| Compound | System | Theory | Remark | Result |
|---|---|---|---|---|
| gaseous GeMe3(NHtBu) | name: (tert-butylamino)trimethylgermane | binary-encounter-Bethe (BEB) theory on Hartree-Fock orbitals with an ωB97M-V threshold | this method missed its lab check | maximum total electron ionization cross section σ_max 25.0 Å² |
| gaseous In(acac)3 | name: tris(acetylacetonato)indium | binary-encounter-Bethe (BEB) theory on Hartree-Fock orbitals with an ωB97M-V threshold | this method missed its lab check | maximum total electron ionization cross section σ_max 45.2 Å² |
| gaseous AsCl2(SMe) | name: dichloro(methanethiolato)arsine | binary-encounter-Bethe (BEB) theory on Hartree-Fock orbitals with an ωB97M-V threshold | this method missed its lab check | maximum total electron ionization cross section σ_max 15.9 Å² |
| gaseous SOF4 | name: thionyl tetrafluoride | binary-encounter-Bethe (BEB) theory on G0W0 levels//ωB97X-D3(BJ) | this method missed its lab check | maximum total electron ionization cross section σ_max 8.29 Å² |
| gaseous Co(MeCp)(C4H6) | name: (butadiene)(methylcyclopentadienyl)cobalt | binary-encounter-Bethe (BEB) theory on G0W0 levels//ωB97X-D3(BJ) | not checked against measurements | maximum total electron ionization cross section σ_max 29.8 Å²; peak position of the electron-impact ionization cross section 78 eV |
| gaseous InMe(CF3) | name: methyl(trifluoromethyl)indium | binary-encounter-Bethe (BEB) theory on G0W0 levels//ωB97X-D3(BJ) | this method missed its lab check | maximum total electron ionization cross section σ_max 12.6 Å² |
| gaseous tBuBr | name: tert-butyl bromide | binary-encounter-Bethe (BEB) theory on Hartree-Fock orbitals with an ωB97M-V threshold | this method missed its lab check | maximum total electron ionization cross section σ_max 14.7 Å² |
| gaseous SiEtCl | name: chloro(ethyl)silicon | binary-encounter-Bethe (BEB) theory on Hartree-Fock orbitals with an ωB97M-V threshold | this method missed its lab check | maximum total electron ionization cross section σ_max 12.1 Å² |
| gaseous Hf(CF3)(OMe)3 | name: trimethoxo(trifluoromethyl)hafnium | binary-encounter-Bethe (BEB) theory on G0W0 levels//ωB97X-D3(BJ) | not checked against measurements | maximum total electron ionization cross section σ_max 23.7 Å²; peak position of the electron-impact ionization cross section 90 eV |
| gaseous BH(tBu)2 | name: bis(tert-butyl)borane | binary-encounter-Bethe (BEB) theory on Hartree-Fock orbitals with an ωB97M-V threshold | this method missed its lab check | maximum total electron ionization cross section σ_max 23.4 Å² |
| gaseous Ti(SiCl3)Cl3 | name: trichloro(trichlorosilyl)titanium | binary-encounter-Bethe (BEB) theory on G0W0 levels//ωB97X-D3(BJ) | not checked against measurements | maximum total electron ionization cross section σ_max 26.1 Å²; peak position of the electron-impact ionization cross section 70 eV |
| gaseous WF5Cl | name: chloropentafluorotungsten | binary-encounter-Bethe (BEB) theory on G0W0 levels//ωB97X-D3(BJ) | not checked against measurements | maximum total electron ionization cross section σ_max 12.5 Å²; peak position of the electron-impact ionization cross section 105 eV |
| gaseous BF2Br | name: bromodifluoroborane | binary-encounter-Bethe (BEB) theory on Hartree-Fock orbitals with an ωB97M-V threshold | this method missed its lab check | maximum total electron ionization cross section σ_max 6.66 Å² |
| gaseous SbH2F | name: fluorodihydridoantimony | binary-encounter-Bethe (BEB) theory on Hartree-Fock orbitals with an ωB97M-V threshold | this method missed its lab check | maximum total electron ionization cross section σ_max 5.73 Å² |
| gaseous tBuNHNH2 | name: tert-butylhydrazine | binary-encounter-Bethe (BEB) theory on G0W0 levels//ωB97X-D3(BJ) | this method missed its lab check | maximum total electron ionization cross section σ_max 17.3 Å² |
| gaseous SrF2 | name: strontium difluoride | binary-encounter-Bethe (BEB) theory on Hartree-Fock orbitals with an ωB97M-V threshold | this method missed its lab check | maximum total electron ionization cross section σ_max 5.64 Å² |
| gaseous SnCl(NH2)2 | name: diamidochlorotin | binary-encounter-Bethe (BEB) theory on Hartree-Fock orbitals with an ωB97M-V threshold | this method missed its lab check | maximum total electron ionization cross section σ_max 11.9 Å² |
| gaseous SiH3Me | name: methylsilane | binary-encounter-Bethe (BEB) theory on Hartree-Fock orbitals with an ωB97M-V threshold | this method missed its lab check | maximum total electron ionization cross section σ_max 7.31 Å² |
| gaseous InH2(NHMe) | name: dihydrido(methylamido)indium | binary-encounter-Bethe (BEB) theory on Hartree-Fock orbitals with an ωB97M-V threshold | this method missed its lab check | maximum total electron ionization cross section σ_max 10.3 Å² |
| gaseous BBr2 | name: boron dibromide | binary-encounter-Bethe (BEB) theory on Hartree-Fock orbitals with an ωB97M-V threshold | this method missed its lab check | maximum total electron ionization cross section σ_max 9.59 Å² |
| gaseous SO(OH)2 | name: sulfurous acid | binary-encounter-Bethe (BEB) theory on G0W0 levels//ωB97X-D3(BJ) | this method missed its lab check | maximum total electron ionization cross section σ_max 8.24 Å² |
| gaseous GeF4(NHMe2) | name: (dimethylamine)tetrafluorogermanium | binary-encounter-Bethe (BEB) theory on G0W0 levels//ωB97X-D3(BJ) | this method missed its lab check | maximum total electron ionization cross section σ_max 15.0 Å² |
| gaseous SiMe3(SH) | name: trimethyl(sulfanyl)silane | binary-encounter-Bethe (BEB) theory on G0W0 levels//ωB97X-D3(BJ) | this method missed its lab check | maximum total electron ionization cross section σ_max 17.4 Å² |
| gaseous BaI | name: barium monoiodide | binary-encounter-Bethe (BEB) theory on G0W0 levels//ωB97X-D3(BJ) | this method missed its lab check; too low, as an outer core shell is left out | maximum total electron ionization cross section σ_max 13.3 Å² |
| gaseous GaCl2(NHtBu) | name: (tert-butylamido)dichlorogallium | binary-encounter-Bethe (BEB) theory on Hartree-Fock orbitals with an ωB97M-V threshold | this method missed its lab check | maximum total electron ionization cross section σ_max 20.8 Å² |
| gaseous OiPr | name: isopropoxyl radical | binary-encounter-Bethe (BEB) theory on G0W0 levels//ωB97X-D3(BJ) | this method missed its lab check | maximum total electron ionization cross section σ_max 9.97 Å² |
| gaseous CdO | name: cadmium monoxide | binary-encounter-Bethe (BEB) theory on G0W0 levels//ωB97X-D3(BJ) | this method missed its lab check; spin-contaminated | maximum total electron ionization cross section σ_max 6.54 Å² |
| gaseous GeH2(PH3) | name: dihydrido(phosphine)germanium | binary-encounter-Bethe (BEB) theory on Hartree-Fock orbitals with an ωB97M-V threshold | this method missed its lab check | maximum total electron ionization cross section σ_max 9.83 Å² |
| gaseous NF2Br | name: bromodifluoroamine | binary-encounter-Bethe (BEB) theory on Hartree-Fock orbitals with an ωB97M-V threshold | this method missed its lab check | maximum total electron ionization cross section σ_max 6.86 Å² |
| gaseous AsPhCl2 | name: dichloro(phenyl)arsine | binary-encounter-Bethe (BEB) theory on G0W0 levels//ωB97X-D3(BJ) | this method missed its lab check | maximum total electron ionization cross section σ_max 24.4 Å² |
| gaseous GaH3(NMe3) | name: trihydrido(trimethylamine)gallium | binary-encounter-Bethe (BEB) theory on Hartree-Fock orbitals with an ωB97M-V threshold | this method missed its lab check | maximum total electron ionization cross section σ_max 14.4 Å² |
| gaseous LaCl2(OtBu) | name: (tert-butoxo)dichlorolanthanum | binary-encounter-Bethe (BEB) theory on Hartree-Fock orbitals with an ωB97M-V threshold | not checked against measurements | maximum total electron ionization cross section σ_max 22.9 Å²; peak position of the electron-impact ionization cross section 75 eV |